Simulation summary

| Compound | Symmetry | Theory | N(E_F) [per eV per atom] |
|---|---|---|---|
| AlPd4Ca2Ge3 | P-4m2 | DFT-r2SCAN | 0.48 |
| ZnCuRh2 | P4/mmm | DFT-r2SCAN | 0.77 |